With SCAN, we obtain for tetragonal Al3 Mo1 Zr4 [I4/mmm, tetragonal] a theoretical band gap of 0.0 eV.